First-principles data

1. Hf2 S6 Zr1 in #12: r2SCAN + SOC valence-band spin-splitting energy 0.00 meV, α (VB spin splitting) 0.00 eV Å, spin splitting of the conduction band 0.00 meV, linear spin-splitting coefficient of the conduction band 0.00 eV Å
2. C12H14Cl2N2O2 in C2/c: r2SCAN + SOC valence-band spin-splitting energy 0.00 meV, α (VB spin splitting) 0.00 eV Å, spin splitting of the conduction band 0.00 meV, linear spin-splitting coefficient of the conduction band 0.00 eV Å
3. Ba2CaWO6 in Fm-3m: r2SCAN + SOC valence-band spin-splitting energy 0.00 meV, α (VB spin splitting) 0.00 eV Å, spin splitting of the conduction band 0.00 meV, linear spin-splitting coefficient of the conduction band 0.00 eV Å
4. BiSb3Te6 in R3m: r2SCAN + SOC valence-band spin-splitting energy 55 meV, spin splitting of the conduction band 42 meV, linear spin-splitting coefficient of the conduction band 0.68 eV Å
5. Br2 Cd1 I2 In2 in #12: r2SCAN + SOC valence-band spin-splitting energy 0.00 meV, α (VB spin splitting) 0.00 eV Å, spin splitting of the conduction band 0.00 meV, linear spin-splitting coefficient of the conduction band 0.00 eV Å
6. Ag2 Ca1 O4 in #57: r2SCAN + SOC valence-band spin-splitting energy 0.00 meV, α (VB spin splitting) 0.00 eV Å, spin splitting of the conduction band 0.00 meV, linear spin-splitting coefficient of the conduction band 0.00 eV Å
7. Cd1 O6 V2 in #12: r2SCAN + SOC valence-band spin-splitting energy 0.00 meV, α (VB spin splitting) 0.00 eV Å, spin splitting of the conduction band 0.00 meV, linear spin-splitting coefficient of the conduction band 0.00 eV Å
8. PbLaO2(NO3) in Cm: r2SCAN + SOC valence-band spin-splitting energy 5 meV, α (VB spin splitting) 0.11 eV Å, spin splitting of the conduction band 11 meV